hybrid DFT (HSE06) run on V_O in a-InGaZnO4, Fermi level at the conduction band minimum, against ½O2 (remark: a learned potential made the glass; not checked against measurements) finished: SD over samples of the formation energy at the ground-state site, q = +2 = 0.19 eV, SD over samples of the formation energy at the ground-state site, q = 0 = 0.23 eV
DD-PBE0 run on interstitial H in amorphous Ga-Zn-O with an Ga/Zn atomic ratio of 1/2, Fermi level at the conduction band minimum, against ½H2 (remark: a learned potential made the glass; not checked against measurements) finished: SD over samples of the formation energy at the ground-state site, q = +1 = 0.23 eV, standard deviation among samples of the energy of formation at the energetically most favourable site for charge -1, considering only hydridic H at charge -1 = 0.25 eV
DFT (r2SCAN) run on V_O in amorphous In-Ga-Zn-O (In:Ga:Zn = 4:2:3 at. ratio), Fermi level at the conduction band minimum, against ½O2 (remark: a learned potential made the glass; not checked against measurements) finished: SD over samples of the formation energy at the ground-state site, q = +2 = 0.13 eV, SD over samples of the formation energy at the ground-state site, q = 0 = 0.22 eV
hybrid DFT (HSE06) run on V_O in amorphous In-Ga-Zn-O (In:Ga:Zn = 1:2:1 at. ratio), Fermi level at the conduction band minimum, against ½O2 (remark: a learned potential made the glass; not checked against measurements) finished: SD over samples of the formation energy at the ground-state site, q = +2 = 0.29 eV, SD over samples of the formation energy at the ground-state site, q = 0 = 0.13 eV